At the DFT-PBEsol level, Hf3TiN4 [R-3m] (+0.8% isotropic strain within the (10-10) plane) shows an electronic density of states near the Fermi level (within about 0.2 eV) of 0.313 states/eV per atom, a ΔE vs. the undeformed cell of 2.419 meV per atom and an avg. in-plane stress (+ = tension) of 4.342 GPa. According to revPBE, FeCo6Pt [P4/mmm] (+1.5% isotropic strain within the (110) plane) has an electronic density of states near the Fermi level (within about 0.2 eV) of 1.136 states/eV per atom, a spin polarization near the Fermi level of -69.22 % and a maximum site-projected spin moment of 2.549 μ_B.